Calculated properties

Within LAK with a full core hole on r2SCAN geometries, an O atom (neighbours Ga at 1.82 Å (which has 4 O), Ga at 1.84 Å (5 O), Ga at 2.34 Å (4 O); 2.8 Å from the defect) at an O vacancy (charge 0; the missing O was bonded to 3 Ga; nearest metals Ga at 1.7 Å, Ga at 1.7 Å, Ga at 2.1 Å, Ga at 3.1 Å and Ga at 3.2 Å) in Ga2O3 in the amorphous state (remark: such values missed their lab check; a learned potential made the glass) is found to have a chemical shift of the O K absorption edge onset vs. the same atom with the defect absent of -0.62 eV and an O K-edge XAS centroid shift vs. the same atom in the defect-free structure of -0.49 eV.

An O atom (neighbours Ga at 1.90 Å (which has 4 O), Ga at 1.93 Å (5 O), In at 2.06 Å (4 O); 2.32 Å from the defect) at an O vacancy (charge +2; the missing O was bonded to 1 In, 1 Ga and 1 Zn; nearest metals Ga at 2.1 Å, In at 2.4 Å, Zn at 2.4 Å, Zn at 2.8 Å and In at 3.2 Å) in a-InGaZnO4 (low density, 5.24 g/cc) was studied in r2SCAN with a full core hole (remark: such values missed their lab check; a learned potential made the glass), where its chemical shift of the O K absorption edge onset vs. the same atom with the defect absent equals -0.56 eV and its O K-edge XAS centroid shift vs. the same atom in the defect-free structure equals -0.46 eV.

Within LAK with a full core hole on r2SCAN geometries, a hydroxyl's O at interstitial H (charge +1) in amorphous phase of In-Ga-Zn-O with 1:1:4 cation stoichiometry (remark: such values missed their lab check; a learned potential made the glass; most sites include a lasting rearrangement of the glass) is found to have an average defect-induced shift in the oxygen K-edge absorption onset over the 4 sites with 1 Ga and 2 Zn bonded neighbours, each referenced to the same atom without the defect of 1.88 eV, an average defect-induced shift in the oxygen K-edge absorption onset over the 6 sites with 1 In and 2 Zn bonded neighbours, each referenced to the same atom without the defect of 1.98 eV, a per-atom defect-induced shift of the O K-edge onset, averaged over the 5 O sites coordinated by 3 Zn of 1.88 eV, a mean O K-edge XAS centroid shift over 23 sites, relative to the same atom in the defect-free structure of 0.95 eV, an O K-edge XAS center-of-mass shift relative to the same atom with no defect (bottom of the range over 23 sites) of 0.46 eV and a shift of the intensity-weighted mean energy of the oxygen K-edge absorption from the same atom's defect-free value, maximum over 23 sites of 1.51 eV.

An O atom (neighbours Ga at 1.87 Å (which has 5 O), Ga at 1.92 Å (3 O), Zn at 1.93 Å (4 O); 3.07 Å from the defect) at an O vacancy (charge 0; the missing O was bonded to 3 Ga; nearest metals Ga at 1.6 Å, Ga at 1.7 Å, Ga at 2.4 Å, Ga at 2.8 Å and Zn at 3.1 Å) in amorphous gallium-zinc oxide (2:1 Ga:Zn) was studied in r2SCAN with a full core hole (remark: such values missed their lab check; a learned potential made the glass; includes a lasting rearrangement of the glass), where its chemical shift of the O K absorption edge onset vs. the same atom with the defect absent equals -0.45 eV and its O K-edge XAS centroid shift vs. the same atom in the defect-free structure equals 0.09 eV.

Within LAK with a full core hole on r2SCAN geometries, an O atom (of a hydroxyl; neighbours Ga at 1.84 Å (which has 4 O), Ga at 1.89 Å (5 O); H at 1.027 Å; 1.03 Å from the defect) at interstitial H (charge +1; as a hydroxyl; nearest metals Ga at 2.3 Å, Ga at 2.5 Å, In at 2.8 Å, Ga at 2.8 Å and In at 3.3 Å) in amorphous indium-gallium oxide (1:5 In:Ga) (remark: such values missed their lab check; a learned potential made the glass; includes a lasting rearrangement of the glass) is found to have a chemical shift of the O K absorption edge onset vs. the same atom with the defect absent of 0.74 eV and an O K-edge XAS centroid shift vs. the same atom in the defect-free structure of 1.38 eV.

Within r2SCAN with half a core hole, an O atom (neighbours Zn at 2.01 Å (which has 4 O), In at 2.03 Å (4 O), In at 2.17 Å (6 O), In at 2.23 Å (6 O); 3.92 Å from the defect) at an O vacancy (charge +2; the missing O was bonded to 3 In and 1 Zn; nearest metals In at 2.3 Å, Zn at 2.4 Å, In at 2.7 Å, In at 2.8 Å and In at 3.0 Å) in amorphous In-Zn oxide (In:Zn = 2:1) (remark: such values missed their lab check; a learned potential made the glass; includes a lasting rearrangement of the glass) is found to have a chemical shift of the O K absorption edge onset vs. the same atom with the defect absent of 0.08 eV and an O K-edge XAS centroid shift vs. the same atom in the defect-free structure of 0.08 eV.

Within r2SCAN with half a core hole, an O atom (neighbours Zn at 1.98 Å (which has 5 O), In at 2.14 Å (6 O), In at 2.22 Å (4 O), In at 2.35 Å (6 O); 3.53 Å from the defect) at an O vacancy (charge 0; the missing O was bonded to 1 In, 1 Ga and 1 Zn; nearest metals In at 1.8 Å, Ga at 2.0 Å, Zn at 2.2 Å, In at 3.3 Å and In at 3.5 Å) in amorphous phase of In-Ga-Zn-O with 2:3:1 cation stoichiometry (remark: such values missed their lab check; a learned potential made the glass; includes a lasting rearrangement of the glass) is found to have a chemical shift of the O K absorption edge onset vs. the same atom with the defect absent of -0.29 eV and an O K-edge XAS centroid shift vs. the same atom in the defect-free structure of 0.16 eV.

Within r2SCAN with a full core hole, an O atom (neighbours In at 2.08 Å (which has 5 O), In at 2.11 Å (5 O), In at 2.18 Å (6 O); 2.24 Å from the defect) at an O vacancy (charge +2; the missing O was bonded to 3 In; nearest metals In at 2.2 Å, In at 2.3 Å, In at 2.5 Å, In at 3.4 Å and In at 3.4 Å) in amorphous In-Ga oxide (In:Ga = 2:1) (remark: such values missed their lab check; a learned potential made the glass) is found to have a chemical shift of the O K absorption edge onset vs. the same atom with the defect absent of -0.07 eV and an O K-edge XAS centroid shift vs. the same atom in the defect-free structure of 0.43 eV.

Within r2SCAN with half a core hole, an O atom (neighbours Zn at 1.91 Å (which has 4 O), In at 2.09 Å (5 O), In at 2.16 Å (6 O), Ga at 2.31 Å (4 O); 2.34 Å from the defect) at an O vacancy (charge 0; the missing O was bonded to 1 In, 1 Ga and 2 Zn; nearest metals In at 1.5 Å, Ga at 1.8 Å, Zn at 1.8 Å, Zn at 2.8 Å and Ga at 3.7 Å) in amorphous phase of In-Ga-Zn-O with 2:1:1 cation stoichiometry (remark: such values missed their lab check; a learned potential made the glass) is found to have a chemical shift of the O K absorption edge onset vs. the same atom with the defect absent of -0.64 eV and an O K-edge XAS centroid shift vs. the same atom in the defect-free structure of -0.48 eV.

Within r2SCAN with a full core hole, an O atom (of a hydroxyl; neighbours Ga at 1.85 Å (which has 4 O), In at 2.16 Å (5 O); H at 0.990 Å; 0.99 Å from the defect) at interstitial H (charge +1; as a hydroxyl; nearest metals Ga at 2.4 Å, Ga at 2.6 Å, In at 2.8 Å, Zn at 3.1 Å and In at 3.3 Å) in amorphous phase of In-Ga-Zn-O with 1:1:2 cation stoichiometry (remark: such values missed their lab check; a learned potential made the glass) is found to have a chemical shift of the O K absorption edge onset vs. the same atom with the defect absent of 2.30 eV and an O K-edge XAS centroid shift vs. the same atom in the defect-free structure of 0.77 eV.

Within r2SCAN with a full core hole, the O atom (of those within 4 Å) whose 1s level changes most at an O vacancy (charge 0) in amorphous phase of In-Ga-Zn-O with 3:1:2 cation stoichiometry (remark: such values missed their lab check; a learned potential made the glass; some sites may ionize in a larger cell; some sites include a lasting rearrangement of the glass) is found to have a shift in the O K-edge absorption threshold from that of the same atom with no defect, average of 24 sites of -0.32 eV, a defect-induced shift of the O K-edge XAS onset for the same atom (lowest of 24 sites) of -1.41 eV, a change in onset energy of an atom's O K-edge absorption on introducing the defect, highest of 24 sites of 0.32 eV, a SD (1σ) of the shift in O K-edge XANES onset energy over 24 sites of 0.37 eV, an average defect-induced shift in the oxygen K-edge absorption onset over the 5 sites with 3 In and 1 Zn bonded neighbours, each referenced to the same atom without the defect of -0.19 eV and an O K-edge XANES onset-energy shift relative to the defect-free host at the same atom, averaged over the 5 sites coordinated by 1 In, 1 Ga and 2 Zn of -0.43 eV.

An O atom (neighbours Ga at 1.81 Å (which has 4 O), In at 2.07 Å (4 O), In at 2.42 Å (6 O); 2.03 Å from the defect) at an O vacancy (charge +2; the missing O was bonded to 1 In and 2 Ga; nearest metals Ga at 2.0 Å, In at 2.4 Å, Ga at 3.0 Å, Ga at 3.1 Å and Ga at 3.2 Å) in amorphous phase of In-Ga-Zn-O with 1:2:1 cation stoichiometry was studied in r2SCAN with a full core hole (remark: such values missed their lab check; a learned potential made the glass), where its chemical shift of the O K absorption edge onset vs. the same atom with the defect absent equals -0.16 eV and its O K-edge XAS centroid shift vs. the same atom in the defect-free structure equals -0.15 eV.